At the scalar-relativistic MP2 level, the Ca–Ga pair (neutral atoms, isolated) (lowest electronic state found, classical scattering by the repulsive part of the potential, by centre-of-mass energy) (remark: not checked against measurements) shows a momentum-transfer cross section (at 100 eV) of 3.70 Å², a momentum-transfer cross section (at 300 eV) of 2.12 Å², a momentum-transfer cross section (at 1000 eV) of 1.06 Å² and a momentum-transfer cross section (at 3000 eV) of 0.533 Å². According to scalar-relativistic r²SCAN, an isolated pair of neutral Mn and Co atoms (lowest electronic state found, classical scattering by the repulsive part of the potential, by centre-of-mass energy) (remark: not checked against measurements) has a momentum-transfer cross section (at 100 eV) of 2.94 Å², a momentum-transfer cross section (at 300 eV) of 1.85 Å², a momentum-transfer cross section (at 1000 eV) of 1.02 Å² and a momentum-transfer cross section (at 3000 eV) of 0.541 Å². According to scalar-relativistic PBE0, an isolated pair of neutral Sb and Re atoms (lowest electronic state found, classical scattering by the repulsive part of the potential, by centre-of-mass energy) (remark: not checked against measurements) has a momentum-transfer cross section (at 100 eV) of 5.69 Å², a momentum-transfer cross section (at 300 eV) of 3.68 Å², a momentum-transfer cross section (at 1000 eV) of 2.11 Å² and a momentum-transfer cross section (at 3000 eV) of 1.19 Å². At the scalar-relativistic r²SCAN level, the B–Pt pair (neutral atoms, isolated) (lowest electronic state found, classical scattering by the repulsive part of the potential, by centre-of-mass energy) (remark: not checked against measurements) shows a momentum-transfer cross section (at 100 eV) of 2.51 Å², a momentum-transfer cross section (at 300 eV) of 1.53 Å², a momentum-transfer cross section (at 1000 eV) of 0.742 Å² and a momentum-transfer cross section (at 3000 eV) of 0.339 Å². At the scalar-relativistic CCSD(T) level, the Ca–Pd pair (neutral atoms, isolated) (lowest electronic state found, classical scattering by the repulsive part of the potential, by centre-of-mass energy) (remark: not checked against measurements) shows a momentum-transfer cross section (at 100 eV) of 3.88 Å², a momentum-transfer cross section (at 300 eV) of 2.43 Å², a momentum-transfer cross section (at 1000 eV) of 1.35 Å² and a momentum-transfer cross section (at 3000 eV) of 0.674 Å². At the scalar-relativistic ωB97M-V level, the C–S pair (neutral atoms, isolated) (lowest electronic state found, classical scattering by the repulsive part of the potential, by centre-of-mass energy) (remark: not checked against measurements) shows a momentum-transfer cross section (at 100 eV) of 1.96 Å², a momentum-transfer cross section (at 300 eV) of 1.01 Å² and a momentum-transfer cross section (at 1000 eV) of 0.407 Å². At the scalar-relativistic ωB97M-V level, an isolated pair of neutral Se and Ag atoms (lowest electronic state found, classical scattering by the repulsive part of the potential, by centre-of-mass energy) (remark: not checked against measurements) shows a momentum-transfer cross section (at 100 eV) of 4.52 Å², a momentum-transfer cross section (at 300 eV) of 2.94 Å², a momentum-transfer cross section (at 1000 eV) of 1.64 Å² and a momentum-transfer cross section (at 3000 eV) of 0.857 Å². According to scalar-relativistic ωB97M-V, the I–W pair (neutral atoms, isolated) (lowest electronic state found, classical scattering by the repulsive part of the potential, by centre-of-mass energy) (remark: not checked against measurements) has a momentum-transfer cross section (at 100 eV) of 5.88 Å², a momentum-transfer cross section (at 300 eV) of 3.77 Å², a momentum-transfer cross section (at 1000 eV) of 2.14 Å² and a momentum-transfer cross section (at 3000 eV) of 1.20 Å². According to scalar-relativistic ωB97M-V, an isolated pair of neutral F and In atoms (lowest electronic state found, classical scattering by the repulsive part of the potential, by centre-of-mass energy) (remark: not checked against measurements) has a momentum-transfer cross section (at 100 eV) of 3.20 Å², a momentum-transfer cross section (at 300 eV) of 1.88 Å², a momentum-transfer cross section (at 1000 eV) of 0.933 Å² and a momentum-transfer cross section (at 3000 eV) of 0.433 Å². At the scalar-relativistic Hartree-Fock level, the As–Zr pair (neutral atoms, isolated) (lowest electronic state found, classical scattering by the repulsive part of the potential, by centre-of-mass energy) (remark: not checked against measurements) shows a momentum-transfer cross section (at 100 eV) of 4.62 Å², a momentum-transfer cross section (at 300 eV) of 2.81 Å², a momentum-transfer cross section (at 1000 eV) of 1.48 Å² and a momentum-transfer cross section (at 3000 eV) of 0.791 Å². At the scalar-relativistic MP2 level, the S–Cl pair (neutral atoms, isolated) (lowest electronic state found, classical scattering by the repulsive part of the potential, by centre-of-mass energy) (remark: not checked against measurements) shows a momentum-transfer cross section (at 100 eV) of 3.26 Å², a momentum-transfer cross section (at 300 eV) of 1.84 Å², a momentum-transfer cross section (at 1000 eV) of 0.800 Å² and a momentum-transfer cross section (at 3000 eV) of 0.342 Å². According to scalar-relativistic CCSD(T), the B–Br pair (neutral atoms, isolated) (lowest electronic state found, classical scattering by the repulsive part of the potential, by centre-of-mass energy) (remark: not checked against measurements) has a momentum-transfer cross section (at 100 eV) of 2.37 Å², a momentum-transfer cross section (at 300 eV) of 1.25 Å², a momentum-transfer cross section (at 1000 eV) of 0.552 Å² and a momentum-transfer cross section (at 3000 eV) of 0.221 Å².